Calculated properties

* MgO [Fm-3m], +2.4% biaxial strain in the (001) plane, other dimensions held: SevenNet-0 (machine-learned potential) strain energy per atom 10.06 meV/atom, mean biaxial stress (tension positive) 6.740 GPa
* Al3NP2 [P3m1]: PET-MAD-S 1.6 (machine-learned potential) bulk modulus 97 GPa
* Bi2SbSe3 [P-3m1]: DFT (r2SCAN) formation energy per atom -0.10 eV atom⁻¹
* ordered Hf0.5Ti0.5Ge [No. 59]: DFT-PBEsol a 3.769 Å, b lattice parameter 7.474 Å, unit cell dimension c 4.801 Å, mass density 9.124 g/cm^3, mean distance to the closest neighbouring atom 2.641 Å
* Th2Zn intermetallic [No. 140]: PET-OMat-S (machine-learned potential) lowest Γ-point phonon frequency excluding acoustic modes (imaginary reported as negative) 44.19 cm^-1
* ordered Si0.5Ge0.25Sn0.25 [No. 115], (001) biaxial strain, ε = -0.75%: DFT (LDA) volume 23.6 Å3/atom
* yttrium scandium indium nitride (Y2ScInN4) [No. 8], (001) biaxial strain, ε = +1%: DFT (r2SCAN) volume 13.5 Å3/atom
* HfTiTaN3 [P-3m1], -1.5% biaxial strain in the (0001) plane: DFT (LDA) volume 10.0 Å3/atom